[r²SCAN] monoclinic HfO₂, defect pair of hydrogen in an interstitial position and a barium dopant on a hafnium site (Hᵢ–Ba_{Hf}), charge -3, C1 symmetry, local vibrational mode: the highest of 3 (remark: may depend on the cell's size and k-points): harmonic wavenumber = 1334 cm-1, harmonic wavenumber (D in place of the defect's H) = 960 cm-1
[rev-vdW-DF2] amorphous SiO2 with 4.1 OH per nm², band of the rock of CH3 bonded to Si (mixed with the antisymmetric Si-C stretch of CH3 bonded to Si; the 3rd highest in wavenumber of 3 such; one mode per cell) at the reacting site after the step O-H* + SiMe3(NMe2) → O-SiMe2(NMe2)* + CH4, 1.5 nm² cell (remark: such values missed their lab check in r2SCAN+rVV10; one small patch, and a learned potential made the glass; the product may have lower forms): harmonic wavenumber = 674 cm-1